Calculations on Fe3Ni4Pt4 in Immm with DFT (r2SCAN) yield a net magnetization of 1.27 μB/atom.